DFT results

conversion of singlet octahedral [GeCl<sub>5</sub>(H<sub>2</sub>O)]⁻ to singlet trigonal bipyramidal [GeCl<sub>5</sub>]⁻ in aqueous solution, H₂O(l) used to balance the equation / PBE0-D3(BJ)/SMD//B3LYP-D4 with no outer waters (remark: not checked against measurements) / ΔG° at 25 °C: -16.6 kJ/mol
splitting of cyclo[CH<sub>2</sub>CH<sub>2</sub>CHCHCH] into cyclopentadiene and atomic hydrogen on molybdenum (111) (all species adsorbed) / r2SCAN+rVV10//rev-vdW-DF2 (remark: the same calculation in rev-vdW-DF2 missed its lab check) / E<sub>TS</sub> − E<sub>IS</sub>, with the adsorbed reactant as initial state: 0.21 eV
amorphous In-Ga-O with In:Ga = 3:1, O atom (neighbours Ga at 1.81 Å (which has 4 O), In at 2.12 Å (5 O), In at 2.16 Å (5 O); 3.39 Å from the defect) at an O vacancy (charge 0; the missing O was bonded to 4 In; nearest metals In at 1.9 Å, In at 2.1 Å, In at 2.3 Å, In at 3.0 Å and Ga at 3.2 Å), 1 eV broadening applied, energy calibrant: measured ZnO peak / r2SCAN with a full core hole (remark: not checked against measurements; a learned potential made the glass; it may ionize in a larger cell) / cross section at the 1st of 2 maxima in the O K-edge NEXAFS spectrum: 1.05 Mb / σ<sub>peak</sub> (O K-edge, 2nd of 2 peaks): 0.76 Mb
H<sub>2</sub>O on the unhydroxylated, clean rutile GeO<sub>2</sub>(110) slab, molecular adsorption, coverage 0.93 nm⁻² / HSE06-D3//r2SCAN+rVV10 (remark: depends on the slab's thickness) / energy of adsorption, negative when adsorption is favorable: -1.34 eV
the gas-phase dissociation SnMeEt → SnMe + C2H5 / r2SCAN-D4//ωB97X-D3(BJ) (remark: not checked against measurements) / bond dissociation energy (BDE) at 0 K: 1.93 eV
rupture of the Si–N linkage of SiF<sub>3</sub>–NH<sub>2</sub> (a molecular model of silicon nitride) on reaction with the F⁻ ion in water, associative attack at 1 molar etchant, with 3 more water molecules included explicitly / LC-ωPBE-D3(BJ)/SMD//B3LYP-D4 (remark: this method missed its lab check; the change with temperature is unreliable; rough, as its top isn't a saddle; ωB97M-V's Si-N barriers are far below those from measured etch rates) / base-10 logarithm of the per-bond Eyring rate in s⁻¹ at 80 °C and an etchant concentration of 1 mol L⁻¹: 4.9
wurtzite Al<sub>0.67</sub>Sc<sub>0.33</sub>N carrying Ca on the cation sublattice at 8.33% site occupancy and O on the anion sublattice at 8.33% site occupancy, zero stress, one Al<sub>28</sub>Sc<sub>16</sub>Ca<sub>4</sub>N<sub>44</sub>O<sub>4</sub> SQS supercell, coherent switching path through the planar layered-hexagonal structure / DFT (PBEsol) (remark: the same calculation in r2SCAN+rVV10 missed its lab check; real films switch at far lower fields) / forward intrinsic coercive field (maximum-slope estimate from the switching path): 10.0 MV/cm / intrinsic coercive field from the maximum slope of the switching path, backward: 9.2 MV/cm
the gas-phase dissociative electron attachment e⁻ + SiH3(NH2) → SiH3⁻ + NH2 / ωB97M-V//ωB97X-D3(BJ) (remark: not checked against measurements) / thermochemical threshold at 0 K: 2.95 eV
NiSi (space group Pnma), free-standing 0.84 nm thick (001) film, 12 atomic layers, both faces Si-terminated and cut 0.59 Å above the next Ni layer, with 5.9 N atoms/nm² adsorbed in an ordered layer on the top face / DFT (r2SCAN) (remark: not checked against measurements) / surface binding energy per adsorbed N atom with respect to ½ N<sub>2</sub> (negative if favourable, not ZPE-corrected): -0.15 eV
H-terminated Si<sub>0.5</sub>Ge<sub>0.5</sub>(001)-(2×1) apart from the reaction site, pseudomorphically strained to Si (−2.0%), reaction Si2H6(g) → SiH3* + SiH3* (dissociative adsorption) at the two atoms of one dimer (bare Si and bare Si), 2.36 nm² slab cell / transition-state theory on rev-vdW-DF2//r2SCAN+rVV10 (remark: r2SCAN+rVV10 missed its lab check on barriers; a lower path may exist; one random arrangement of the alloy) / log10 of the reaction rate per free site in s⁻¹ from the gas at 1 Torr and 400 °C: -0.5 / log10 of the reaction rate per free site in s⁻¹ from the gas at 1 Torr and 600 °C: 0.0 / log10 of the reaction rate per free site in s⁻¹ from the gas at 1 Torr and 800 °C: 0.3 / log10 of the reaction rate per free site in s⁻¹ from the gas at 1 Torr and 1000 °C: 0.6 / log10 of the rate constant in s⁻¹ from the adsorbed state at 400 °C: 7.7 / log10 of the rate constant in s⁻¹ from the adsorbed state at 600 °C: 8.7
unsupported 5-cation-layer ZrO<sub>2</sub> (-111) slab cleaved from the monoclinic P21/c phase, both in-plane lattice parameters strained by -3%, bare faces / PBEsol on r2SCAN+rVV10 geometries (remark: not checked against measurements) / γ<sub>surf</sub> (mean of both faces, relative to the equally strained crystal): 0.97 J/m2 / energy relative to the unstrained bulk monoclinic (P21/c) phase: 323.0 meV per cation / total energy of the uncleaved crystal at matching strain relative to that of undeformed monoclinic bulk (space group P21/c): 70.1 meV per cation / abs. face-to-face vacuum-level offset: 0.00 eV
clean Ru(0001), C atom (bonded to 3 H and Al, and to Ru of the surface; one of 2 alike) of intact adsorbed AlMe2(OiPr), surface coverage 0.99 nm⁻² / r2SCAN+rVV10 (remark: at best metastable, as a reacted form is lower) / C-H bond length (min): 1.09 angstrom / largest bonded C–H distance: 1.11 angstrom / C–Al bond length: 2.00 angstrom / bond length between adsorbate C and surface Ru: 2.54 angstrom / Δz above the uppermost heavy atom of the adsorbate-free surface: 2.6 angstrom